DFT results

According to MEAM (force field), Pt2Al3 in P-3m1 has a lowest optical phonon frequency at Γ (imaginary shown as negative) of 141.2 1/cm.